compound & space group & functional & stiffness matrix element C33 [GPa] & stiffness matrix element C44 [GPa] & VRH Poisson's ratio & Vickers hardness H$_{V}$ from an empirical formula [GPa] & longitudinal wave velocity of the polycrystalline aggregate [km/s] & transverse acoustic velocity v$_{T}$ in polycrystalline form [km/s] \\
\hline
ordered Ge$_{0.75}$Si$_{0.25}$ & P-4m2 & PBEsol & 126.3 & 64.59 & 0.212 & 8.033 & 5.601 & 3.385 \\